{"formula": "m-HfO2 (111) slab in vacuum (P21/c, 6 cation layers)", "case": "unpassivated slab, 1 Ti in place of Hf per 49 Å² in-plane cell, dopants in the surface cation plane", "xc": "r2SCAN on r2SCAN+rVV10 geometries", "remark": "the same calculation in r2SCAN+rVV10 missed its lab check", "segregation energy relative to the slab center (negative = favorable) [eV per Ti]": -0.313}